Calculated properties

[r2SCAN] YSi3N5 [P212121], at 600 K: upper cut-off frequency enclosing 50% of the integrated spectral thermal conductivity κ(ω) = 75 cm^-1, upper cut-off frequency enclosing 90% of the integrated spectral thermal conductivity κ(ω) = 492 cm^-1